First-principles data

| Compound | Case | Functional | Remark | Activation energy from the adsorbed state [eV] | Apparent activation energy relative to the separated reactants [eV] |
|---|---|---|---|---|---|
| a-SiO$_2$ with a surface OH coverage of 4.1 per nm² | reaction OH* + MeSO3H → O3SMe* + H2O (MeSO3H = methanesulfonic acid), 1.45 nm² cell | ωB97M-V//r²SCAN+rVV10 | r2SCAN+rVV10 missed its lab check on barriers; one patch of a glass that a learned potential made; the slab has a lower form | 0.72 | -0.53 |
| NH$_2$/NH-terminated amorphous Si$_3$N$_4$ (4.3 NH$_2$/nm², 4.3 NH/nm²) | reaction NH2* + PhCOOH → C7H5O2* + NH3 (PhCOOH = benzoic acid), 1.16 nm² cell | HSE06-D3(BJ)//r²SCAN+rVV10 | r2SCAN+rVV10 missed its lab check on barriers; its edge-sharing tetrahedra may be unusually reactive; one patch of a glass that a learned potential made; the slab has a lower form | 0.94 | -0.29 |